Calculated properties

When the band of the Si-O stretch of OH bonded to Si (mixed with the bend of OH bonded to Si; motion of the slab's own bonds; the lower in wavenumber of 2 such; one mode per cell) at the reacting site after the step O-SiMe3* + BCl3 → O-BCl2* + SiMe3Cl (earlier: SiMe3(NMe2) binds at O-H and loses NMe2 as HNMe2) on (101) surface of α-cristobalite SiO2 with 4.9 Q³ silanols/nm² (computational cell 1.6 nm² in area) is calculated with r2SCAN+rVV10 (remark: the product may have lower forms), the average length of the bonds undergoing the stretching vibration is 1.631 Å, the longitudinal interatomic force constant (Cartesian IFC) of the bond is 26.1 eV/Å² and the band composition (share of the assigned motion) is 45 %.